According to r2SCAN+rVV10, the etch step (*O)SiF3 + CF3(g) → *O• + SiF3(CF3)(g) (CF3• breaking the last Si-O back bond, from the Si side; once the site has reacted with 2 HF) on (101) face of low cristobalite (SiO2) bearing 4.9 F atoms per nm² (1.63 nm² surface cell) (remark: so low a frequency is only rough) has a lower bound for the imaginary wavenumber at the transition state of 165 cm⁻¹.